First-principles data

When a Zn atom (bonded to 4 O and 1 H; to 4 O without the defect; 1.94 Å from the defect) at an O vacancy holding one H (charge -1; as H on metal; the missing O was bonded to 1 In, 1 Ga and 2 Zn; nearest metals Zn at 1.6 Å, Zn at 1.9 Å, Ga at 2.2 Å, In at 2.6 Å and Ga at 3.0 Å) in amorphous InGaZnO4 cooled from the melt at 3 K/ps is calculated with LAK on r2SCAN geometries (remark: such values missed their lab check; a learned potential made the glass; metals trap two of the electrons, and in HSE06 such forms are almost never as stable as charge +1), the QCC C_Q for Zn-67 is 23.2 MHz.